First-principles data

amorphous In-Ga-Zn oxide (In:Ga:Zn = 1:4:1), Ga atom (bonded to 4 O; 3.95 Å from the defect) at interstitial H (charge -1; as H on metal; nearest metals Zn at 1.7 Å, Zn at 1.7 Å, Ga at 2.6 Å, Ga at 3.1 Å and In at 3.3 Å); LAK on r2SCAN geometries (remark: such values missed their lab check; a learned potential made the glass; usually not the lowest form at this charge); ⁷¹Ga quadrupole coupling C_Q (eQV_zz/h): -19.3 MHz
beta-gallium(III) oxide in C2/m, vanadium substitutional on gallium, octahedral Ga site, charge +2; DFT (PBEsol); V–O interatomic distance (2 closest O neighbours): 1.76 angstrom; radial force constant kr between V and each of its 2 nearest O neighbours: 16.2 eV/Å²; separation between vanadium and its 3rd closest neighbouring oxygen atom: 1.87 angstrom; V–O stretching force constant for the 3rd nearest O atom: 7.2 eV/Å²; interatomic distance r(V–O) to the 4th closest O atom: 1.94 angstrom; spring constant along the line from vanadium to the 4th closest oxygen atom: 4.1 eV/Å²